First-principles data

With binary-encounter-Bethe (BEB) theory on G0W0 levels//ωB97X-D3(BJ), we obtain for gaseous Se(NHMe)2 (name: bis(methylamido)selenium) (remark: not checked against measurements) a total ionization cross section at an incident electron energy of 70 eV of 15.8 Å², a total ionization cross section at an incident electron energy of 100 eV of 15.2 Å², a total ionization cross section at an incident electron energy of 200 eV of 11.9 Å², a total ionization cross section at an incident electron energy of 500 eV of 6.87 Å² and a total ionization cross section at an incident electron energy of 1000 eV of 4.14 Å².